Simulation summary

hydroxylated (101) face of α-cristobalite SiO2 with 4.9 OH nm⁻² present as single silanols, band of the skeletal bend at N bonded to two C and Mo (mixed with the skeletal bend at Mo bonded to three N and O; torsion of CH3 bonded to N; one mode per cell) at the reacting site after the step O-H* + Mo(NMe2)4 → O-Mo(NMe2)3* + HNMe2, A_cell = 1.6 nm²; PBEsol (remark: such values missed their lab check in r2SCAN+rVV10; the product may have lower forms; less sure, as it couples to atoms that were held); harmonic wavenumber 296 cm-1